First-principles data

Within PBEsol, S_O in Ba4In2O (P2_1/m, no. 11) (site fraction 1/4) is found to have a substitutional energy of 2.12 eV. As_Se (site 2 of 3) in Zn6SSe5 (Pmm2, no. 25) (site fraction 1/10) was studied in HSE06, where its substitutional energy equals 2.52 eV. Au_Ni in HNiOCl (Cm, no. 8) (site fraction 1/9) was studied in BEEF-vdW (remark: doubtful: it includes the strain energy of another functional's geometry), where its substitutional energy equals 2.59 eV. Within rVV10, Se_Te in PtTe (R-3m, no. 166) (site fraction 1/26) is found to have a substitutional energy of 0.13 eV.